Calculated properties

K2ZnSiO4 (space group Pc); PBE; mass density: 3.21 g cm⁻³; decomposition energy (negative if stable): 6 meV atom⁻¹; cohesive energy: 4.59 eV per atom
Na2ZnH4 (space group Fddd); r2SCAN; E_f: -0.23 eV per atom